First-principles data

formula, symmetry, case, experiment, functional, calculated band gap [eV]
monoclinic HfTiVSe6, No. 8, -, -, HISS, 0.00
tetragonal SrYGa4, No. 119, "(100) slab, thickness t = 8.4 Å", -, mBEEF, 0.00
Ca2LaAu2, -, "(101) film, about 8 Å thick (on the ordered crystal's own axes), with Ba for the outermost Ca", -, HSE, 0.00
1T'-tungsten ditelluride, No. 11, "sheet, thickness 1 layer", "WTe2 (1T', 6-layer polytype): band gap 0.06 eV (quantum spin Hall monolayer on bilayer graphene/6H-SiC, scanning tunneling spectroscopy)", optPBE-vdW, 0.00